compound, space group, system, functional, remark, net spin moment of the cell [μB], largest spin moment on one atom [μB]
RbMnP, P4/nmm, "H_i^0, 24-site supercell", HSEsol, doubtful: the result may owe much to the strain of another method's geometry, 27.11, 3.347